Simulation summary

Calculations on Ca₂Ru₂Zn [Immm, orthorhombic] with r²SCAN yield a Vzz at the Ca nucleus of -2.92 ×10²¹ V/m², an asymmetry parameter η of the Ca EFG tensor of 0.65, a Ca NQCC (absolute value) of 2.88 MHz, a frequency of the uppermost Ca NQR line of 0.589 MHz, a Vzz at the Ru nucleus of 19.9 ×10²¹ V/m² and an asymmetry parameter η of the Ru EFG tensor of 0.05.

Calculations on KTaMoO₆ [P3, trigonal] with HSE06 yield a theoretical electronic band gap of 4.7 eV.